When PtSi3As2 (P1) (absolute temperature 300 K) is calculated with r²SCAN, the upper cut-off frequency enclosing 50% of the integrated spectral thermal conductivity κ(ω) is 60 cm⁻¹ and the upper cut-off frequency enclosing 90% of the integrated spectral thermal conductivity κ(ω) is 102 cm⁻¹. When CrIn2ZnO6 (P1) (absolute temperature 600 K) is calculated with r2SCAN+U, the upper cut-off frequency enclosing 50% of the integrated spectral thermal conductivity κ(ω) is 56 cm⁻¹ and the upper cut-off frequency enclosing 90% of the integrated spectral thermal conductivity κ(ω) is 159 cm⁻¹. When Cu2InGaTe2Se2 (C2) (at 300 K) is calculated with r2SCAN+rVV10, the upper cut-off frequency enclosing 50% of the integrated spectral thermal conductivity κ(ω) is 31 cm⁻¹ and the upper cut-off frequency enclosing 90% of the integrated spectral thermal conductivity κ(ω) is 68 cm⁻¹. When BaSr2Ca2F10 (I4/mmm) (at 300 K) is calculated with r²SCAN, the upper cut-off frequency enclosing 50% of the integrated spectral thermal conductivity κ(ω) is 69 cm⁻¹ and the upper cut-off frequency enclosing 90% of the integrated spectral thermal conductivity κ(ω) is 224 cm⁻¹. When Lu2O4 (C2/m) (absolute temperature 300 K) is calculated with r²SCAN, the upper cut-off frequency enclosing 50% of the integrated spectral thermal conductivity κ(ω) is 74 cm⁻¹ and the upper cut-off frequency enclosing 90% of the integrated spectral thermal conductivity κ(ω) is 153 cm⁻¹. When polar lithium osmate (absolute temperature 600 K) is calculated with r²SCAN, the upper cut-off frequency enclosing 50% of the integrated spectral thermal conductivity κ(ω) is 76 cm⁻¹ and the upper cut-off frequency enclosing 90% of the integrated spectral thermal conductivity κ(ω) is 227 cm⁻¹. We ran r²SCAN on barium gallate (BaGa2O4) (Cc) (absolute temperature 300 K) and found that its upper cut-off frequency enclosing 50% of the integrated spectral thermal conductivity κ(ω) is 38 cm⁻¹ and its upper cut-off frequency enclosing 90% of the integrated spectral thermal conductivity κ(ω) is 161 cm⁻¹. We ran r2SCAN+U on MnInO3 (P63cm) (at 300 K) and found that its upper cut-off frequency enclosing 50% of the integrated spectral thermal conductivity κ(ω) is 63 cm⁻¹ and its upper cut-off frequency enclosing 90% of the integrated spectral thermal conductivity κ(ω) is 178 cm⁻¹.